First-principles data

Calculations on a neutral V_Ga center (site 1 of 3) in rhombohedral In2Ga3P3As2 (No. 160) (40-atom simulation cell, with respect to the elemental phases) with DFT-LDA (remark: doubtful: it includes the strain energy of another functional's geometry) yield an E_f of 3.07 eV. With r²SCAN, we obtain for a neutral V_Pt center in tetragonal PtPd5Ag4 (No. 123) (40-atom simulation cell, with respect to the elemental phases) an E_f of 0.92 eV. Calculations on a neutral Cu vacancy in Ba2CuN2 (I4/mmm) (25-atom cell, from the pure elements) with r²SCAN yield an E_f of 2.80 eV. With r²SCAN, we obtain for a neutral In_i center in orthorhombic In2Ga2PAs3 (No. 42) (32-atom simulation cell, with respect to the elemental phases) an E_f of 3.80 eV. Calculations on a neutral V_Ru center in hexagonal Mo3Ru2Ni (No. 187) (54-atom simulation cell, with respect to the elemental phases) with r²SCAN yield an E_f of 2.82 eV. With HSE, we obtain for a neutral P interstitial in AsP3 (R3) (36-atom cell, P-rich) (remark: doubtful: it includes the strain energy of another functional's geometry) an E_f of 2.40 eV. With r²SCAN, we obtain for a neutral V_O center in tetragonal hafnium germanate (No. 141) (36-atom simulation cell, with respect to the elemental phases) an E_f of 3.99 eV. With PET-OMat-S (machine-learned potential), we obtain for a neutral V_Te center (site 2 of 3) in trigonal TiPtSTe3 (No. 156) (24-atom simulation cell, with respect to the elemental phases) (remark: doubtful: it includes the strain energy of another functional's geometry) an E_f of 1.31 eV. Calculations on a neutral Vac_Fe center in orthorhombic iron orthovanadate (No. 74) (24-atom simulation cell, with respect to the elemental phases) with GGA-PBEsol (remark: doubtful) yield an E_f of 3.62 eV. Calculations on a neutral Ti-on-Zr antisite in Sr2ZrTiO6 (C2/m) (40-atom cell, from the pure elements) with r²SCAN yield an E_f of 0.85 eV. Calculations on a neutral V_In center (site 3 of 8) in monoclinic In8PAs6Sb (No. 8) (32-atom simulation cell, with respect to the elemental phases) with r²SCAN+D4 (remark: doubtful: it includes the strain energy of another functional's geometry) yield an E_f of 3.89 eV. With GGA-PBEsol, we obtain for a neutral Sb-on-Sr antisite in Sr4Sb3 (I-43d) (28-atom cell, Sr-rich) an E_f of 4.14 eV. Calculations on a neutral V_Sn center (site 3 of 5) in rhombohedral ScZr4Ni5Sn5 (No. 160) (45-atom simulation cell, with respect to the elemental phases) with r²SCAN yield an E_f of 4.81 eV. Calculations on a neutral La interstitial in La8As5S3 (R-3m) (32-atom cell, from the pure elements) with r²SCAN (remark: doubtful) yield an E_f of 4.05 eV. Calculations on a neutral As vacancy (site 2 of 3) in In5AlAs3Sb3 (P3m1) (36-atom cell, from the pure elements) with GGA-PBEsol yield an E_f of 1.92 eV. With r²SCAN, we obtain for a neutral V_Ga center (site 1 of 4) in trigonal Ga9NAs8 (No. 157) (36-atom simulation cell, with respect to the elemental phases) (remark: doubtful) an E_f of 3.23 eV. Calculations on a neutral V_W center (next to 3 Mo and 5 W) in monoclinic TaW4Mo (No. 11) (24-atom simulation cell, with respect to the elemental phases) with MACE-MPA-0 (machine-learned potential) yield an E_f of 4.01 eV. With MACE-MPA-0 (machine-learned potential), we obtain for a neutral N vacancy in Cs2FeNiC6N6 (Fm-3m) (32-atom cell, from the pure elements) an E_f of 3.35 eV. With MACE-MPA-0 (machine-learned potential), we obtain for a neutral Vac_Hf center (site 2 of 3) in rhombohedral Hf3TiVN5 (No. 160) (40-atom simulation cell, with respect to the elemental phases) an E_f of 2.37 eV. With PET-OMAD-S (machine-learned potential), we obtain for a neutral V_Ni center in cubic dinickel boride (No. 225) (supercell size: 24 atoms, chemical potential limit: B-rich) an E_f of 1.34 eV. With MACE-MPA-0+D3(BJ) (machine-learned potential), we obtain for a neutral V_Se center (site 1 of 2) in trigonal TiSn3S6Se2 (No. 156) (36-atom simulation cell, with respect to the elemental phases) an E_f of 1.37 eV. With GGA-PBEsol, we obtain for a neutral V_Sc center in cubic YScAuAg (No. 216) (32-atom simulation cell, with respect to the elemental phases) an E_f of 1.55 eV. Calculations on a neutral V_Cu center in orthorhombic IrCuZn6 (No. 25) (32-atom simulation cell, with respect to the elemental phases) with GGA-PBEsol yield an E_f of 0.62 eV. Calculations on a neutral V_Be center (site 1 of 3) in rhombohedral Be3CdZn3S7 (No. 160) (42-atom simulation cell, with respect to the elemental phases) with r²SCAN+D4 yield an E_f of 4.71 eV. Calculations on a neutral V_As center in filled skutterudite LaOs4As12 (34-atom simulation cell, with respect to the elemental phases) with SevenNet-l3i5 (machine-learned potential) yield an E_f of 2.38 eV. Calculations on a neutral Ag_Cu center in tetragonal Pd3AgCu2 (No. 123) (24-atom simulation cell, with respect to the elemental phases) with GGA-PBEsol yield an E_f of 0.54 eV. Calculations on a neutral Pd-on-Al antisite in Pd4In3Al (R3) (32-atom cell, from the pure elements) with GGA-PBEsol (remark: doubtful) yield an E_f of 1.67 eV. With vdW-DF-cx, we obtain for a neutral Ta vacancy in Sr3Ta2TiO9 (P-3m1) (30-atom cell, from the pure elements) (remark: doubtful: it includes the strain energy of another functional's geometry) an E_f of 5.51 eV. Calculations on a neutral V_Y center in tetragonal YHfPt6 (No. 123) (32-atom simulation cell, with respect to the elemental phases) with r²SCAN yield an E_f of 5.61 eV. Calculations on a neutral V_N center in hexagonal Hf3SnN2 (No. 194) (36-atom simulation cell, with respect to the elemental phases) with HSE (remark: doubtful: it includes the strain energy of another functional's geometry) yield an E_f of 3.36 eV. Calculations on a neutral Ni vacancy (site 2 of 2) in Ni4Zn3Ga (Pmma) (32-atom cell, from the pure elements) with HSE (remark: doubtful: it includes the strain energy of another functional's geometry) yield an E_f of 0.76 eV. With MACE-MPA-0 (machine-learned potential), we obtain for a neutral V_Ge center (next to 4 Pt) in trigonal Ti3Pt2NiGe3 (No. 156) (36-atom simulation cell, with respect to the elemental phases) an E_f of 2.84 eV.